Calculated properties

According to r²SCAN+rVV10, a (110) slab of CdGaSbSe (space group Pca2₁, no. 29) has a surface energy per unit area of 0.50 J m⁻².
At the r²SCAN+rVV10 level, LiY₃Te₄ (space group I4/mmm, no. 139) shows a bulk elastic modulus of 58 GPa.
At the r²SCAN+rVV10 level, AgMgCdInTe4 (space group I-4) shows an ionisation energy of a hydrogen-like donor of 17.6 meV, an effective Bohr radius of a hydrogenic donor of 41.3 Å and a static permittivity εs in the screened Coulomb potential of a point charge of 9.9.
At the r²SCANh level, Ni₅ZrO₄(BO₃)₂ (space group Pnma, no. 62) shows a computed E_gap of 3.87 eV.
At the r²SCAN+rVV10 level, Cd5Te4S (space group P3m1) shows a heat of formation of -0.54 eV atom⁻¹.
At the the study of a defect (r²SCAN, against HSE06's band edges) level, Ba on Er's site in Er2ZnS4 (space group Pnma) shows an energy of formation of the defect with the Fermi energy at the gap centre, in the growth limit that favours it of 1.09 eV and a defect formation energy at mid-gap on the lowest-energy site under the most favorable growth conditions of 1.09 eV.
According to G0W0@r²SCAN, Y₂SiO₄(CO₃) (space group P-1, no. 2) has a computed difference between the direct and fundamental G0W0 band gaps without excitonic effects of 0.00 eV.
According to DFT-HSE06, γ-indium(III) selenide has a computed lowest direct bandgap of 1.96 eV. In the lab, it shows a band gap of 1.81 eV (γ).